Simulation summary

With r2SCAN+D3(BJ)-ATM, we obtain for K3Na3Sb2AsH3 (space group R3) (remark: doubtful: it includes the strain energy of another functional's geometry) a mixing enthalpy with respect to P3m1 KNaSbH and P3m1 KNaAsH of 2.327 meV/atom.